Calculated properties

| Compound | Symmetry | Case | Method | Volume [Å³ per atom] |
|---|---|---|---|---|
| Fe$_{2}$Pt$_{3}$Ni$_{3}$ | No. 12 | (001) biaxial strain, ε = +2% | DFT (PBE) | 13 |